LuZrTcBe (space group P4mm, no. 99) by r2SCAN → crystal density 8.68 g/cm^3, ΔE vs. competing phases 104 meV/atom, energy of cohesion 5.20 eV atom⁻¹, DOS(E_F) 0.68 per eV per atom
Mg₂Ga₂Se₂S₃ (space group P3̄m1, no. 164) by r2SCAN+rVV10 → crystal density 3.83 g/cm^3, energy of cohesion 3.89 eV atom⁻¹
ordered Cs₂TeSe₁.₅S₀.₅ (space group P1, no. 1) by r2SCAN+rVV10 → crystal density 4.64 g/cm^3, energy of cohesion 2.97 eV atom⁻¹
LuAlF6 (space group R-3) by r2SCAN → crystal density 4.63 g/cm^3, ΔE vs. competing phases 29 meV/atom, energy of cohesion 5.75 eV atom⁻¹
InSnF₃ (space group P2₁/c, no. 14) by r2SCAN → crystal density 4.62 g/cm^3, ΔE vs. competing phases 88 meV/atom, energy of cohesion 3.81 eV atom⁻¹
BrF₅ (space group Cmc2₁, no. 36) by r2SCAN+rVV10 → crystal density 3.39 g/cm^3, energy of cohesion 2.02 eV atom⁻¹ [measured: density 3.09 g/cm³ (212 K)]
ZrGeSb (space group P4/nmm, no. 129) by r2SCAN → crystal density 7.45 g/cm^3, DOS(E_F) 0.32 per eV per atom
CaCu2Zn3 (space group P6/mmm) by r2SCAN → crystal density 6.25 g/cm^3, energy of cohesion 2.62 eV atom⁻¹, DOS(E_F) 0.39 per eV per atom
fluorite-type CoSi₂ by r2SCAN → crystal density 5.09 g/cm^3, energy of cohesion 5.09 eV atom⁻¹, DOS(E_F) 0.318 per eV per atom [measured: density 5 g/cm³ (cubic), cohesive energy 341.1 kcal/mol (latent heat of sublimation)]
ordered BaZr₀.₅Ti₀.₅O₃ (space group P4mm, no. 99) by r2SCAN → crystal density 6.07 g/cm^3, ΔE vs. competing phases 0 meV/atom, energy of cohesion 6.65 eV atom⁻¹
Cd2P2O7 (space group C2/m) by r2SCAN → crystal density 4.82 g/cm^3, ΔE vs. competing phases -37 meV/atom, energy of cohesion 4.74 eV atom⁻¹ [measured: Cd2P2O7 (P-1): density 4.965 g/cm³]
Na₄Hf₃Se₁₄ (space group C2/c, no. 15) by r2SCAN+rVV10 → crystal density 5.15 g/cm^3, ΔE vs. competing phases 75 meV/atom, energy of cohesion 3.99 eV atom⁻¹